First-principles data

1. AuBa2N(11-20) slab in R3m, 6.0 Å film: PBEsol+D3(BJ) electron affinity 1.4 eV